Na3Ti4O8 [R-3m]
functional: r²SCAN
density: 3.82 g/cm³
energy above competing phases: 21 meV/atom
cohesive energy: 5.82 eV/atom
states at Fermi level: 0.39 per eV per atom

MgGeN2 [I-42d], (110) surface
functional: r²SCAN
ionization energy: 5.53 eV

KTl2Cl3 [Cmmm]
functional: Meep, on r2SCAN with the gap of HSE06
wire-grid extinction ratio at 193 nm: 22.2 dB
wire-grid transmittance at 193 nm: 28 %

TlBiO2 [P2/c]
functional: r2SCAN with the gap of HSE06, with independent particles
film's extinction coefficient k at 248 nm: 1.55
film's refractive index n at 248 nm: 2.61

Ag2Sn2Te3 [P2_1/c]
functional: r2SCAN+rVV10
remark: only rough, in a semimetal
ratio of the second-greatest to the greatest of the three principal plasma energies: 0.91

Rb2Hg2Cd4Te7 [P4_2nm]
functional: HSE06
volume: 37.3 Å³/atom

Tl3ZrSnSe4I [P2_1]
functional: r2SCAN+rVV10
computed band gap: 1.48 eV

Mg3As2I12 [P-3]
functional: HSE06
net magnetic moment: 0.00 μB/atom